GGA-PBEsol gives Be4Se3O (P-43m) (on the lattice of Be4S3O) a static εr of 8.6. HSE06+BSE gives rhombohedral perovskite lanthanum gallate a n(589 nm) with excitonic effects of 2.181. DFT-LDA predicts that RbLiWO4 (I-4) (remark: without LO-TO splitting) has a highest phonon wavenumber at q = 0 (without LO–TO splitting) of 961 1/cm. GGA-PBEsol gives NbMoVCrC2 (P4mm) a lowest q = 0 optical phonon frequency ν_opt (minus sign if imaginary) of 164.5 1/cm. GGA-PBEsol predicts that MoCo2Au2 (P-3m1) has a lowest q = 0 optical phonon frequency ν_opt (minus sign if imaginary) of 31.09 1/cm. HSEsol predicts that ZnHgSe2 (Cm) has a calculated bandgap of 0.78 eV. r2SCAN meta-GGA gives RbRhS2 (R3m) an enthalpy of formation of -0.91 eV/atom. r2SCAN+rVV10 gives FePtCoNi5 (P4/mmm) a density of states N(E) averaged over approximately EF ± 0.2 eV of 0.881 states/eV per atom, a degree of spin polarisation around EF of -67.16 % and a maximum spin magnetic moment on a single atom of 3.146 Bohr magnetons. HISS gives Y3Pt2Zn (P4/mmm) (at the lattice parameters of Y3Co2Zn) a density of states N(E) averaged over approximately EF ± 0.2 eV of 0.503 states/eV per atom. GGA-PBEsol predicts that NaAlSi (P6_3/mmc) has an enthalpy of formation of 0.03 eV/atom. r2SCAN meta-GGA predicts that Mg4CuAg3Al4 (P2/m) has a mean atomic volume of 17.4 Å³ per atom. GGA-PBEsol gives SiGeS2Se2 (P1) a Γ-point frequency of the computational cell's topmost phonon branch of 519.7 1/cm and an excess enthalpy over a mechanical mixture of Cc GeSSe and Cc SiSSe of -4.617 meV/atom.